DFT results

DFT (r2SCAN) predicts that a Zn atom (bonded to 4 O; 3.30 Å from the defect) at an O vacancy (charge +2; the missing O was bonded to 3 In; nearest metals In at 1.9 Å, In at 2.1 Å, In at 2.6 Å, Zn at 2.9 Å and Zn at 3.3 Å) in indium zinc oxide (amorphous, 1 In per 1 Zn) (remark: not checked against measurements; a learned potential made the glass; without the cell's charged background, about 0.2 eV higher per unit of positive charge; with the core hole its sign may differ) has an initial-state Zn 1s binding-energy shift (relative to its element's mean in the defect-free film) of 0.41 eV and an initial-state Zn 1s binding-energy shift (relative to the same atom without the defect) of 0.18 eV.

DFT (r2SCAN) gives an O atom (bonded to 2 In and 2 Ga at 1.88 to 2.63 Å) in amorphous-phase InGaZnO4 (undefected host, quenched structure no. 7) (remark: such values missed their lab check; a learned potential made the glass) a quadrupole coupling C_Q of ¹⁷O of -2.95 MHz and a field-gradient asymmetry η of 0.71.

hybrid DFT (HSE06) predicts that an O vacancy (charge +1; the missing O was bonded to 2 In and 2 Zn; nearest metals Zn at 2.0 Å, In at 2.1 Å, In at 2.3 Å, Zn at 2.4 Å and In at 3.2 Å) in amorphous In-Ga-Zn-O (In:Ga:Zn = 1:1:2) (remark: not checked against measurements; a learned potential made the glass) has an energy relative to the mean of the two neighbouring charge states (positive if this form is never stable) of 0.93 eV.

transition-state theory on optB88-vdW//r2SCAN+rVV10 gives the reaction [CH3O]* + Ru(EtCp)2 → EtCp* + [CH3O]Ru(EtCp)* (Ru(EtCp)2 = bis(ethylcyclopentadienyl)ruthenium) at a full inhibitor layer of trimethoxy(phenyl)silane (bound by SiPh(OMe)3 → SiC8H11O2* + CH3O*; 1.1 per nm²), less one molecule per cell, on bare TiN(100) (1.78 nm² cell, gas at 10 Pa) (remark: not checked against measurements; an unconfirmed saddle; its electronic state is in doubt; with estimated vibrations) a log10 of the rate constant of the reaction from the adsorbed state in s⁻¹ (250 °C) of -11.7.

HSE06 ΔSCF predicts that an O atom (bonded to 2 Si at 1.63 Å with an angle of 130°; 0.1 Å into the amorphous HfO2 from the interface) in a stack of a-HfO2/a-SiO2 stack (remark: atoms' shifts narrowly missed their lab check; one small model of the interface) has a core-level O 1s binding-energy shift (relative to the mean line inside the amorphous HfO2) of 1.44 eV.

r2SCAN with semicore states gives an O atom (bonded to 3 Ga at 1.86 to 1.93 Å) (the lower in coupling of 2 such) in indium gallium oxide (amorphous, 1 In per 5 Ga) (undefected host, quenched structure no. 1) (remark: such values missed their lab check; a learned potential made the glass) a quadrupole coupling C_Q of ¹⁷O of 5.53 MHz.

LAK on r2SCAN geometries gives a Zn atom (bonded to 4 O; 3.69 Å from the defect) at interstitial H (charge +1; as a hydroxyl; nearest metals Zn at 2.3 Å, Ga at 2.4 Å, Ga at 2.8 Å, Zn at 3.0 Å and Zn at 3.1 Å) in amorphous Ga-Zn oxide (Ga:Zn = 1:2) (remark: such values missed their lab check; a learned potential made the glass; includes a lasting rearrangement of the glass) a quadrupole coupling C_Q of ⁶⁷Zn of -16.9 MHz.

optB88-vdW//rev-vdW-DF2 predicts that MoCp2Cl adsorbed on Mo(110) (remark: the same calculation in rev-vdW-DF2 missed its lab check; some starts fell apart, so it may be short-lived) has a formation energy (against Mo(s), CH4(g), HCl(g) and H2(g)) of 6.59 eV.

ωB97M-V//ωB97X-D3(BJ) gives gaseous BMe2(iPr) (name: isopropyldimethylborane) a change in the cation's energy on relaxing from the neutral's geometry of -0.96 eV.

optB88-vdW//r2SCAN+rVV10 predicts that PCl3 adsorbed on bare Si0.5Ge0.5(100), with buckled dimers (p(2×2)) (1.22 nm² cell) (remark: not checked against measurements; one random arrangement of the alloy) has a molecular adsorption energy (negative if bound) of -0.93 eV.

LAK + Boltzmann transport with a constant mean free path gives LaPdSn [P-62m] (r2SCAN-optimized geometry) (remark: the same calculation in r2SCAN missed its lab check; so anisotropic that a polycrystal's value can lie far from the mean) an ordinary weak-field Hall coefficient at 295 K (negative if electron-like) (field along a) of 6.21 ×10⁻¹⁰ m³/C, an ordinary weak-field Hall coefficient at 295 K (negative if electron-like) (field along c) of -46.1 ×10⁻¹⁰ m³/C and an ordinary weak-field Hall coefficient at 295 K (negative if electron-like) (averaged over directions) of -11.2 ×10⁻¹⁰ m³/C.

RPBE gives a pseudomorphic Re film on Ta(100) (remark: the same calculation in r2SCAN+rVV10 missed its lab check on wetting) an energy per atom to add monolayer 1 from the unstrained bulk metal (negative if it wets) of 0.15 eV, an energy per atom to add monolayer 2 from the unstrained bulk metal of 0.36 eV, an energy per atom to add monolayer 3 from the unstrained bulk metal of 0.15 eV, a change in surface energy from the first monolayer, against the bulk metal of 0.22 J/m², a binding energy per atom of the first monolayer against free atoms (positive if bound) of 6.89 eV and an energy per atom to bury the first monolayer under the substrate's top layer of -0.61 eV.